At the DFT-r2SCAN level, La2Ni2Ga3Sn (#65) shows a theoretical band gap of 0.00 eV.
According to DFT-HSE06, Ca2TiO(PO4)2 (#9) has a theoretical band gap of 4.62 eV.
At the DFT-HSE06 level, Ca4Mn3SbO12 (#2) shows a theoretical band gap of 0.00 eV.
At the DFT-r2SCAN level, TiV2Mn3 (#123) shows a theoretical band gap of 0.00 eV.
At the DFT-HSE06 level, CaGa2Br8 (#12) shows a theoretical band gap of 4.29 eV.
At the DFT-r2SCAN level, TiCuZn2 (#216) shows a theoretical band gap of 0.00 eV.
At the GW (G₀W₀@r2SCAN) level, stibioclaudetite (SbAsO3) shows a theoretical band gap of 5.29 eV.
At the DFT-HSE06 level, Ce2SeS2 (Immm) shows a theoretical band gap of 2.85 eV.
At the DFT-HSE06 level, Cs2ZrO3 (#63) shows a theoretical band gap of 5.40 eV.
At the GW (G₀W₀@r2SCAN) level, Ba4PtO6 (#167) shows a theoretical band gap of 3.72 eV.
At the DFT-HSE06 level, Ce2OSBr2 (Pmc21) shows a theoretical band gap of 2.62 eV.
At the DFT-HSE06 level, Y6CO2N2 (#12) shows a theoretical band gap of 0.00 eV.